| formula | space group | theory | ε_∞ | lowest zone-centre optical mode frequency [cm⁻¹] | highest Γ-point phonon frequency including LO–TO splitting [cm⁻¹] |
|---|---|---|---|---|---|
| MgAlF5 | No. 15 | r²SCAN | 1.92 | 60 | 846 |